Calculated properties

When Cd3HgSeS2Te in Cm is calculated with r²SCAN, the computed band gap is 0.50 eV.